DFT results

According to r2SCAN meta-GGA, Ge₃Sr₂ (space group Cmcm) has an average QTAIM charge of Sr of 1.35 e and an average QTAIM charge of Ge of -0.90 e. According to r2SCAN+rVV10, CuInSeTe₂Zr (space group Cmcm) has an ε″ (interband, 3 eV) of 15 and an ε″ (interband, 5 eV) of 8.4.